First-principles data

hybrid DFT (HSE06) run on m-hafnium oxide, Li-Y pair (Liᵢ–Y_Hf), charge +1, spin 1/2, about C1 symmetry, nucleus: O with 2 Hf at 2.01 to 2.09 Å and 1 Y at 2.16 Å, 2.9 Å from the atom with the most spin (remark: a lower, rearranged state exists) finished: local p-channel spin population (PAW-sphere projection) = 0.021 electrons
rev-vdW-DF2 run on hydroxylated β-Ga₂O₃(010) surface with 5.8 terminal and 5.8 bridging OH groups per nm², band of the Ga-O stretch of OH bonded to Ga (mixed with the antisymmetric Ga-O stretch of OH bonded to two Ga; the 3rd highest in wavenumber of 3 such; 2 modes per cell), in-plane cell area of 1.4 nm² (remark: not checked against measurements) finished: out-of-plane IR intensity per cell = 5.4 km/mol
HSE06 on r2SCAN geometries run on amorphous In-Zn-O with In:Zn = 5:1, O atom (bonded to 4 In; 2.97 Å from the defect) at an O vacancy holding one H (charge -1; as H on metal; the missing O was bonded to 3 In; nearest metals In at 1.7 Å, In at 1.9 Å, In at 2.3 Å, Zn at 3.0 Å and In at 3.8 Å) (remark: such values missed their lab check; a learned potential made the glass; it may ionize in a larger cell; metals trap two of the electrons, and in HSE06 such forms are almost never as stable as charge +1) finished: ¹⁷O quadrupole coupling constant (C_Q) = 2.56 MHz
HSE06 on r2SCAN geometries run on amorphous phase of In-Ga-Zn-O with 3:1:1 cation stoichiometry, O atom (bonded to 3 In and 1 Ga; 2.66 Å from the defect) at an O vacancy with one H 2.8 Å away (charge -1; as H on metal; the missing O was bonded to 3 In; the metals nearest to the vacant site are In at 1.6 Å, In at 1.8 Å, In at 2.3 Å, In at 3.2 Å and Ga at 3.6 Å) (remark: such values missed their lab check; a learned potential made the glass; it may ionize in a larger cell; metals trap two of the electrons, and in HSE06 such forms are almost never as stable as charge +1) finished: ¹⁷O quadrupole coupling constant (C_Q) = 2.65 MHz
HSE06 ΔSCF on r2SCAN+rVV10 geometries run on non-passivated (11-20) surface of 4H-SiC, Si atom (bonded to 3 C and Cl) of intact adsorbed SiMe3Cl, θ = 0.93 nm⁻² (remark: its lab check passed, but had no case like this; at best metastable, as a reacted form is lower; less sure, as electrons probably drifted into a level that the hole pulls down) finished: Si 2p3/2 BE (vs. E_vac of the adsorbate-free surface, one-point calibration to experiment) = 107.23 eV, ΔBE(Si 2p3/2) vs. the substrate peak = 1.66 eV
DFT-PBEsol run on antipolar orthorhombic (Pbca) Hf0.5Zr0.5O2 with Ti on 12.5% of the cation sites, clamped to the polar phase's (111) plane at 0% biaxial strain, in its own lowest orientation, one quasi-random Hf14Zr14Ti4O64 cell (remark: not checked against measurements) finished: total energy relative to the ferroelectric orthorhombic (Pca2_1) film = -8.2 meV per formula unit
PBEsol ΔSCF on r2SCAN+rVV10 geometries run on α-Al₂O₃ with a hydroxylated (1-102) facet carrying terminal OH at 4.1 nm⁻² and bridged OH at 4.1 nm⁻², Si atom (in ClH2Si; bonded to 2 H and Cl, and to O of the surface) of reacted SiH2Cl2 (split into ClH2Si (on O) and Cl (on Al)), θ = 0.82 nm⁻² (remark: not checked against measurements; other products may be lower) finished: Si 2p3/2 core-level shift relative to Si bonded to 2 H and 2 Cl in gas-phase SiH₂Cl₂ = -0.75 eV
DFT-PBEsol run on isolated Na adatom on siloxane-terminated α-quartz SiO₂(0001) (remark: the same calculation in r2SCAN+rVV10 missed its lab check on barriers; the search for paths was incomplete; a saddle lies slightly off the traced path) finished: lowest-barrier direction's hop activation energy = 0.154 eV, hopping diffusion barrier E_hop along the next-easiest direction after the easiest = 0.154 eV
transition-state theory on r2SCAN+rVV10 run on glassy ZrSiO₄, one H2O molecule, at one cell's bottleneck, in a ring of 2 Zr, 4 Si and 6 O atoms, centred 2.05 Å from the nearest atom of the undisturbed glass, closest contact H to O 1.90 Å (remark: not checked against measurements; a learned potential made the glass; bonds of the glass change; may hold only below about 10^-7 Pa; for the intact gas, which may also react with the glass; one of the path's saddles is unconfirmed, so the barrier may be too low; a lower path may be missing; uncertain by an order of magnitude or more; a real film may be far more permeable) finished: log10 of that cell's dilute-gas permeability in mol/(m s Pa) at 25 °C = -21.9
optB88-vdW//rev-vdW-DF2 run on CH₂CHCC/C54-TiSi₂(131) (Si/Ti-terminated, axis convention a < b < c) (remark: the same calculation in rev-vdW-DF2 missed its lab check) finished: formation energy (reference species: CH₄(g), H₂(g)) = 3.90 eV
harmonic transition-state theory on optB88-vdW//rev-vdW-DF2 run on cyclo[CH(O)CHCH₂CH₂CHCH]* → chd* + O* on Ir(100), chd: 1,3-cyclohexadiene (remark: the same calculation in rev-vdW-DF2 missed its lab check on barriers) finished: decadic logarithm of the forward rate coefficient in s⁻¹ at 200 °C = 4.3, decadic logarithm of the forward rate coefficient in s⁻¹ at 300 °C = 5.9, decadic logarithm of the forward rate coefficient in s⁻¹ at 400 °C = 7.0, common logarithm of the rate constant of the back reaction in s⁻¹ per site, at 300 °C and unit coverages = 0.9
LC-ωPBE-D3(BJ)/SMD//B3LYP-D4 run on Ge–N bond cleavage in GeF₃-NH₂ (a cluster model of an oxidized germanium nitride surface) by HF₂⁻ in aqueous solution, 3 extra explicit H2O, [etchant] = 1 M, associative pathway (remark: this method missed its lab check) finished: relative Gibbs energy of transition state 4 with respect to the separated reactants, Ge-F bond forming and H transfer, at 25 °C = -30.6 kJ/mol, free energy ΔG of the fourth reaction intermediate referenced to infinitely separated reactants (adduct, 25 °C) = -96.2 kJ/mol, G(TS5, Ge–N cleavage) − G(separated reactants) at 25 °C = -24.2 kJ/mol, free energy of the product complex with respect to the isolated reactants at 25 °C = -113.9 kJ/mol
HSE06 ΔSCF on r2SCAN+rVV10 geometries run on clean (111) facet of bixbyite-structured In₂O₃, Si atom (in Cl2HSi; bonded to H and 2 Cl, and to O of the surface) of reacted SiHCl3 (split into Cl2HSi (on O) and Cl (on In)), θ = 0.56 nm⁻² (remark: not checked against measurements; other products may be lower) finished: Si 2p3/2 XPS peak shift on the binding-energy scale (zero at Si bonded to H and 3 Cl in gas-phase SiHCl₃) = -1.28 eV
DFT (r2SCAN) run on Ag on Ni's site in amorphous Ni50Zr50, mean over sites (remark: not checked against measurements; a learned potential made the glass; only 2 sites gave a value) finished: E_sub (vs. bulk Ag and bulk Ni) = 1.22 eV
hybrid DFT (HSE06) run on wurtzite aluminum nitride (P6₃mc, hexagonal), S at the N position (SN), charge 0, spin 1/2, about Cs symmetry, nucleus: N with 4 Al at 1.88 to 1.89 Å, 1.89 Å from the atom with the most spin finished: ¹⁴N Fermi contact hyperfine constant = 25.1 MHz, nitrogen-14 anisotropic hyperfine parameter (A∥ − a)/2 = 1.22 MHz, ¹⁴N nuclear quadrupole coupling constant = -0.36 MHz, asymmetry of the EFG tensor = 0.02, Voronoi spin population of the atom = 0.037 electrons, s-projected spin magnetization within the atom's PAW sphere = 0.008 electrons
HSE06 on r2SCAN geometries run on amorphous In-Ga-Zn oxide (In:Ga:Zn = 5:1:3), In atom (bonded to 5 O; 3.29 Å from the defect) at interstitial H (charge -1; as a hydroxyl; nearest metals Zn at 2.6 Å, Zn at 2.6 Å, In at 2.6 Å, In at 2.6 Å and Ga at 2.7 Å) (remark: such values missed their lab check, which had only other elements; a learned potential made the glass; metals trap two of the electrons, and in HSE06 such forms are almost never as stable as charge +1; includes a lasting rearrangement of the glass) finished: ¹¹⁵In C_Q = 148 MHz